DFT results

| Formula | Symmetry | Functional | Result |
|---|---|---|---|
| Pt3Zn2 | P4/mmm | r2SCAN meta-GGA | ε2 at 3 eV excluding the intraband (Drude) term 11; ε2 at 5 eV excluding the intraband (Drude) term 6.2 |
| ScCoBi | F-43m | r2SCAN meta-GGA | ε2 at 0.5 eV excluding the intraband (Drude) term 47; ε2 at 0.75 eV excluding the intraband (Drude) term 15; ε2 at 1 eV excluding the intraband (Drude) term 10; ε2 at 1.25 eV excluding the intraband (Drude) term 5.9; ε2 at 1.5 eV excluding the intraband (Drude) term 9.3; ε2 at 2 eV excluding the intraband (Drude) term 14 |
| Y2Zr3Rh2 | C2/m | r2SCAN meta-GGA | ε2 at 3 eV excluding the intraband (Drude) term 14; ε2 at 5 eV excluding the intraband (Drude) term 7.8 |
| Ac2AgIn3 | Cm | r2SCAN meta-GGA | ε2 at 0.5 eV excluding the intraband (Drude) term 45; ε2 at 0.75 eV excluding the intraband (Drude) term 48; ε2 at 1 eV excluding the intraband (Drude) term 38; ε2 at 1.25 eV excluding the intraband (Drude) term 31; ε2 at 1.5 eV excluding the intraband (Drude) term 27; ε2 at 2 eV excluding the intraband (Drude) term 21 |
| ScCu5Ga2 | P4/mmm | r2SCAN meta-GGA | ε2 at 3 eV excluding the intraband (Drude) term 13; ε2 at 5 eV excluding the intraband (Drude) term 6.2 |
| Ti2InB2 | Cmmm | r2SCAN meta-GGA | ε2 at 3 eV excluding the intraband (Drude) term 15; ε2 at 5 eV excluding the intraband (Drude) term 12 |
| Y2RhIr3 | R-3m | r2SCAN meta-GGA | ε2 at 3 eV excluding the intraband (Drude) term 16; ε2 at 5 eV excluding the intraband (Drude) term 6.5 |
| La3MgN3 | P4/mmm | r2SCAN meta-GGA | ε2 at 3 eV excluding the intraband (Drude) term 3.9; ε2 at 5 eV excluding the intraband (Drude) term 7.0 |
| La8Si5Sb | I-4 | r2SCAN meta-GGA | ε2 at 3 eV excluding the intraband (Drude) term 13; ε2 at 5 eV excluding the intraband (Drude) term 7.9 |
| TiRh4Zn3 | I4/mmm | r2SCAN meta-GGA | ε2 at 3 eV excluding the intraband (Drude) term 20; ε2 at 5 eV excluding the intraband (Drude) term 7.9 |
| V2MoFe | P4/mmm | r2SCAN meta-GGA | ε2 at 3 eV excluding the intraband (Drude) term 25; ε2 at 5 eV excluding the intraband (Drude) term 11 |
| Sr2Pd6As5 | I4/mmm | r2SCAN meta-GGA | ε2 at 0.5 eV excluding the intraband (Drude) term 53; ε2 at 0.75 eV excluding the intraband (Drude) term 25; ε2 at 1 eV excluding the intraband (Drude) term 20; ε2 at 1.25 eV excluding the intraband (Drude) term 16; ε2 at 1.5 eV excluding the intraband (Drude) term 13; ε2 at 2 eV excluding the intraband (Drude) term 14 |
| Ca2Rh2Al3 | C2/m | r2SCAN meta-GGA | ε2 at 0.5 eV excluding the intraband (Drude) term 59; ε2 at 0.75 eV excluding the intraband (Drude) term 39; ε2 at 1 eV excluding the intraband (Drude) term 34; ε2 at 1.25 eV excluding the intraband (Drude) term 24; ε2 at 1.5 eV excluding the intraband (Drude) term 18; ε2 at 2 eV excluding the intraband (Drude) term 9.1 |
| CaLaGe3 | Cmcm | r2SCAN meta-GGA | ε2 at 0.5 eV excluding the intraband (Drude) term 49; ε2 at 0.75 eV excluding the intraband (Drude) term 31; ε2 at 1 eV excluding the intraband (Drude) term 28; ε2 at 1.25 eV excluding the intraband (Drude) term 24; ε2 at 1.5 eV excluding the intraband (Drude) term 23; ε2 at 2 eV excluding the intraband (Drude) term 13 |
| Ba11Sb10 | Immm | r2SCAN+rVV10 | ε2 at 3 eV excluding the intraband (Drude) term 12; ε2 at 5 eV excluding the intraband (Drude) term 6.8 |
| ZrCu8In3 | R3m | r2SCAN meta-GGA | ε2 at 3 eV excluding the intraband (Drude) term 16; ε2 at 5 eV excluding the intraband (Drude) term 7.3 |
| YZrCo4 | F-43m | r2SCAN meta-GGA | ε2 at 0.5 eV excluding the intraband (Drude) term 44; ε2 at 0.75 eV excluding the intraband (Drude) term 43; ε2 at 1 eV excluding the intraband (Drude) term 54; ε2 at 1.25 eV excluding the intraband (Drude) term 39; ε2 at 1.5 eV excluding the intraband (Drude) term 39; ε2 at 2 eV excluding the intraband (Drude) term 31 |
| Sr3Ni3Zn | Cmcm | r2SCAN meta-GGA | ε2 at 0.5 eV excluding the intraband (Drude) term 62; ε2 at 0.75 eV excluding the intraband (Drude) term 36; ε2 at 1 eV excluding the intraband (Drude) term 24; ε2 at 1.25 eV excluding the intraband (Drude) term 22; ε2 at 1.5 eV excluding the intraband (Drude) term 19; ε2 at 2 eV excluding the intraband (Drude) term 14 |
| V5P2N | Pbam | r2SCAN meta-GGA | ε2 at 0.5 eV excluding the intraband (Drude) term 97; ε2 at 0.75 eV excluding the intraband (Drude) term 70; ε2 at 1 eV excluding the intraband (Drude) term 59; ε2 at 1.25 eV excluding the intraband (Drude) term 45; ε2 at 1.5 eV excluding the intraband (Drude) term 37; ε2 at 2 eV excluding the intraband (Drude) term 27 |
| Co3ZnAl2 | P4/mmm | r2SCAN meta-GGA | ε2 at 0.5 eV excluding the intraband (Drude) term 38; ε2 at 0.75 eV excluding the intraband (Drude) term 23; ε2 at 1 eV excluding the intraband (Drude) term 25; ε2 at 1.25 eV excluding the intraband (Drude) term 27; ε2 at 1.5 eV excluding the intraband (Drude) term 20; ε2 at 2 eV excluding the intraband (Drude) term 17 |
| LaAgAuIn | F-43m | r2SCAN meta-GGA | ε2 at 0.5 eV excluding the intraband (Drude) term 55; ε2 at 0.75 eV excluding the intraband (Drude) term 75; ε2 at 1 eV excluding the intraband (Drude) term 52; ε2 at 1.25 eV excluding the intraband (Drude) term 38; ε2 at 1.5 eV excluding the intraband (Drude) term 26; ε2 at 2 eV excluding the intraband (Drude) term 9.9 |
| Sr2CaNi7B2 | R-3m | r2SCAN meta-GGA | ε2 at 0.5 eV excluding the intraband (Drude) term 69; ε2 at 0.75 eV excluding the intraband (Drude) term 68; ε2 at 1 eV excluding the intraband (Drude) term 34; ε2 at 1.25 eV excluding the intraband (Drude) term 27; ε2 at 1.5 eV excluding the intraband (Drude) term 26; ε2 at 2 eV excluding the intraband (Drude) term 15 |
| dicopper tin trisulfide | Imm2 | r2SCAN meta-GGA | ε2 at 3 eV excluding the intraband (Drude) term 5.0; ε2 at 5 eV excluding the intraband (Drude) term 7.8 |
| Na2CdSn | P6_3/mmc | r2SCAN meta-GGA | ε2 at 0.5 eV excluding the intraband (Drude) term 10; ε2 at 0.75 eV excluding the intraband (Drude) term 6.6; ε2 at 1 eV excluding the intraband (Drude) term 7.9; ε2 at 1.25 eV excluding the intraband (Drude) term 9.2; ε2 at 1.5 eV excluding the intraband (Drude) term 12; ε2 at 2 eV excluding the intraband (Drude) term 21 |